First-principles data

| Compound | Space group | Case | Theory | Remark | Formation energy [eV] |
|---|---|---|---|---|---|
| Ge1 La2 Mo1 O8 | I-4, tetragonal | neutral vacant La site (Va_La) (site 2 of 2), relative to the pure elements, supercell of 24 atoms | WC | doubtful: it includes the strain energy of another functional's geometry | 13.67 |
| Pb1 Se5 Sn4 | C2/m, monoclinic | neutral vacant Se site (Va_Se) (next to 1 Pb and 5 Sn), relative to the pure elements, supercell of 30 atoms | LDA | doubtful: it includes the strain energy of another functional's geometry | 2.50 |
| Sc3In3Ga2N8 | Cm | neutral Ga-on-In antisite (site 3 of 3), 48-atom cell, from the pure elements | r2SCAN+rVV10 | - | -0.53 |
| Sb2 Sc3 Te1 | P6_3/mmc, hexagonal | neutral Te on the Sc site (Te_Sc) (next to 6 Sb), relative to the pure elements, supercell of 48 atoms | r2SCAN+SOC | doubtful: it includes the strain energy of another functional's geometry | 5.16 |
| Cu2 H3 K1 O10 S2 | C2/m, monoclinic | neutral vacant O site (Va_O) (site 4 of 4), relative to the pure elements, supercell of 36 atoms | PBEsol | - | 2.77 |
| Al5 Ba3 | P6_3/mmc, hexagonal | neutral vacant Ba site (Va_Ba) (14-fold site), Al-rich case, periodic cell with 32 atoms | PBEsol+D3(BJ) | doubtful: it includes the strain energy of another functional's geometry | 2.28 |
| Ba1 Cu1 | R-3m, rhombohedral | neutral vacant Cu site (Va_Cu), Ba-rich case, periodic cell with 28 atoms | WC | doubtful: it includes the strain energy of another functional's geometry | 0.80 |
| As1 In3 Sb2 | P3m1, trigonal | neutral vacant Sb site (Va_Sb) (site 4 of 4), relative to the pure elements, supercell of 36 atoms | r²SCAN | doubtful | 2.60 |
| Al3 Ga1 La2 Zn4 | P-4m2, tetragonal | neutral Zn on the La site (Zn_La), relative to the pure elements, supercell of 30 atoms | PBEsol | - | 4.07 |
| In1 Na3 O8 P2 | C2/m, monoclinic | neutral interstitial He (He_i), relative to the pure elements, supercell of 42 atoms | PBEsol | - | 0.60 |
| Cu1 Ge3 V12 | Pmmm, orthorhombic | neutral vacant vanadium site (Va_V) (site 1 of 5), relative to the pure elements, supercell of 32 atoms | PET-OMat-S (machine-learned potential) | - | 2.12 |
| Ag1 As2 In3 Se2 | P-4m2, tetragonal | neutral vacant Ag site (Va_Ag), relative to the pure elements, supercell of 32 atoms | HSE06 | - | 1.41 |